DFT results

Compound; System; Functional; Average distance between the defect Cl atom and 2 neighboring Si atoms [angstrom]
4H-SiC; pair made of Si-site vanadium and C-site Cl, 4H polytype, charge state -1, point group Cs; HSE06 at r2SCAN's lattice; 2.208